Q: What does CCSD(T)//ωB97X-D3(BJ) give for the gas-phase dissociative electron attachment e⁻ + BMe2(Me-amd) → BMe2⁻ + Me-amd (Me-amd: N,N'-dimethylacetamidinato) (remark: not checked against measurements)?
A: The thermodynamic threshold (T = 0 K) is 5.00 eV.

Q: What does ωB97M-V//ωB97X-D3(BJ) give for the gas-phase ion-pair formation e⁻ + BMe3(NHMe2) → BMe2(NHMe2)⁺ + CH3⁻ + e⁻ (remark: not checked against measurements)?
A: The thermodynamic threshold (T = 0 K) is 8.25 eV.

Task: estimate the r²SCAN-D4//ωB97X-D3(BJ) result for the gas-phase dissociative electron attachment e⁻ + GaMe3(py) → GaMe2(py) + CH3⁻ (py: pyridine) (remark: not checked against measurements).
Answer: thermodynamic threshold (T = 0 K) 2.86 eV

Task: estimate the r²SCAN-D4//ωB97X-D3(BJ) result for the gas-phase ion-pair formation e⁻ + YCl2(NHtBu) → YCl(NHtBu)⁺ (rearranged) + Cl⁻ + e⁻ (remark: not checked against measurements).
Answer: thermodynamic threshold (T = 0 K) 7.31 eV

Q: What does ωB97M-V//ωB97X-D3(BJ) give for the gas-phase dissociative electron attachment e⁻ + Mg(OH)(acac) → Mg(acac)⁻ + OH (acac: acetylacetonato) (remark: not checked against measurements)?
A: The thermodynamic threshold (T = 0 K) is 4.32 eV.

Q: What does CCSD(T)//ωB97X-D3(BJ) give for the gas-phase dissociative electron attachment e⁻ + Te(NH2)(OtBu) → Te(OtBu)⁻ + NH2 (remark: not checked against measurements)?
A: The thermodynamic threshold (T = 0 K) is 0.55 eV.

Q: What does CCSD(T)//ωB97X-D3(BJ) give for the gas-phase dissociative electron attachment e⁻ + Nb(NtBu)Br → Nb(NtBu) + Br⁻ (remark: not checked against measurements; some of this molecule's thresholds have a large triples correction)?
A: The thermodynamic threshold (T = 0 K) is 0.86 eV.

Q: What does CCSD(T)//ωB97X-D3(BJ) give for the gas-phase dissociative electron attachment e⁻ + As(NCO)3 → As(NCO)2 + NCO⁻ (remark: not checked against measurements)?
A: The thermodynamic threshold (T = 0 K) is -0.24 eV.